compound; case; functional; remark; quadrupole coupling C_Q of ¹⁷O [MHz]
amorphous InGaZnO4 of low density (4.75 g/cm³); O atom (bonded to 1 In, 1 Ga and 2 Zn at 1.90 to 2.23 Å), defect-free, quenched sample 2; LAK on r2SCAN geometries; "such values missed their lab check; a learned potential made the glass"; 1.79